compound	space group	theory	logarithmic average frequency of the Eliashberg function α²F(ω) with spin-orbit effects [meV]	London magnetic penetration depth of the defect-free crystal with spin-orbit coupling (SOC) [nm]	clean-limit coherence length with SOC [nm]	superconducting gap variation over the Fermi surface with SOC [%]	λ⟨ω²⟩ with SOC [meV²]
InY2Te4	R-3m	DFT (PBEsol)	7.5	156	36	49	85